Computed values

When TaPtCu (1 0 0) (Pnma, No. 62) is calculated with r2SCAN, the electron work function is 4.70 eV.
We ran r2SCAN on the (110) surface of CoSbTe (Pmn21) (no spin) and found that its electron work function is 4.67 eV.
When the (001) surface of PtTh3H4O4 (P4/mmm) is calculated with r2SCAN, the electron work function is 4.04 eV.
When VNiGe (1 1 1) (Pnma, No. 62) (NSP calculation) is calculated with PBEsol, the electron work function is 4.80 eV.
When Ni2Pd3 (01-11) (P-3m1, No. 164) is calculated with r2SCAN, the electron work function is 5.00 eV.
When the (10-2) surface of FeSi (P21/c) is calculated with r2SCAN, the electron work function is 4.89 eV.
We ran r2SCAN on Co2Pd (01-11) (P-3m1, No. 164) and found that its electron work function is 4.83 eV.
When the (010) surface of LaFe5P3 (Cmcm) is calculated with r2SCAN, the electron work function is 3.33 eV.
When Ta3Te (1 0 0) (Cmcm, No. 63) is calculated with r2SCAN, the electron work function is 4.77 eV.
When Mn4Ga3Ge (2 0 1) (P4/mmm, No. 123) is calculated with r2SCAN, the electron work function is 4.46 eV.
We ran r2SCAN on the (10-13) surface of Th2NiP2 (P63/mmc) (no spin) and found that its electron work function is 3.33 eV.
We ran r2SCAN on the (110) surface of FeRhAl2 (P4/mmm) and found that its electron work function is 4.75 eV.
When the (312) surface of Nb6WBi (Pm-3) is calculated with r2SCAN, the electron work function is 3.82 eV.
When the (11-20) surface of hexagonal Mn3Ge (P63/mmc) is calculated with r2SCAN, the electron work function is 3.98 eV.
We ran r2SCAN on titanium mononitride (1 0 0) and found that its electron work function is 2.75 eV. Experiment gives TiN (Fm-3m) a work function of 4.7 eV.
We ran r2SCAN on the (112) surface of FeNi3 (I4/mmm) and found that its electron work function is 5.00 eV.
When the (130) surface of Cr4CH2 (Pbam) is calculated with r2SCAN, the electron work function is 4.30 eV.
When Hf2ZrNi9 (10-12) (P6_3/mmc, No. 194) (NSP calculation) is calculated with r2SCAN, the electron work function is 4.38 eV.
We ran PBEsol on the (102) surface of MoCo (P21/m) and found that its electron work function is 4.88 eV.
We ran r²SCAN+rVV10 on pyrite copper disulfide (1 0 0) and found that its electron work function is 5.32 eV.
We ran r2SCAN on TiCr3Al2 (10-12) (P-3m1, No. 164) and found that its electron work function is 3.94 eV.
When the (112) surface of CoNiIr2 (I-4m2) is calculated with r2SCAN, the electron work function is 5.27 eV.
When TiMnRu2Si2 (0001) (P-3m1, No. 164) (NSP calculation) is calculated with PBEsol, the electron work function is 4.67 eV.
When V3Se4 (12-31) (P6_3/m, No. 176) is calculated with r2SCAN, the electron work function is 5.03 eV.